the reaction Ru(CO)4* → Ru(CO)3* + CO* on Ru(0001)
functional: harmonic transition-state theory on optB88-vdW//rev-vdW-DF2
remark: the same calculation in rev-vdW-DF2 missed its lab check on barriers; it probably has a faster way to split; an earlier saddle may be higher
log₁₀ of the forward rate constant k_f (s⁻¹) at 200 °C: 12.5
log₁₀ of the forward rate constant k_f (s⁻¹) at 300 °C: 12.8
log₁₀ of the forward rate constant k_f (s⁻¹) at 400 °C: 12.9
log₁₀(k_−1/s⁻¹), reverse step, per site with θ = 1 for each reacting adsorbate, T = 300 °C: 6.9
log10 of the probability of reaction per surface impingement from the gas at 300 °C: 0.0